Computed values

orthorhombic WReCo2Si2 [Cmc2_1, no. 36] was studied in r²SCAN, where its shear modulus equals 181.3 GPa and its Young's modulus equals 456 GPa.

tetragonal Ti6PdCd2 [I4/mmm, no. 139] (treated as non-magnetic) was studied in r²SCAN, where its shear modulus equals 47 GPa and its Young's modulus equals 126 GPa.

cubic LiIn3I6 [Fm-3m, no. 225] was studied in HSE06, where its calculated least direct gap equals 1.30 eV.

cubic ZrNbBe4 [F-43m, no. 216] was studied in r²SCAN, where its density equals 4.90 g/cm³, its energy above competing phases equals 82 meV/atom, its cohesive energy equals 4.70 eV/atom and its states at Fermi level equals 0.33 per eV per atom.